| Formula | Case | Functional | Remark | Formation energy with EF at the electrode Fermi level, relative to O2 molecules [eV] | ΔE_scav for O from this site to an interstitial position in the bulk-like part of the electrode (< 0 favourable) [eV] | ΔE_seg of O from this site to the nearer interface (negative = favourable) [eV] |
|---|---|---|---|---|---|---|
| O vacancy in amorphous ZrO2 stack with Pt(111) electrodes | in a-ZrO2, 7.7 Å from the outermost atomic plane of the electrode at interface 1, coordinated by 4 Zr, 9.9×10¹³ cm⁻² | LAK | one site in one model; the defect moves or rebonds away from this site; includes another atom's leaving its site; includes a wider rearrangement of the stack; a lone defect's would differ; run without spin; not checked against measurements | 2.26 | 3.16 | 0.93 |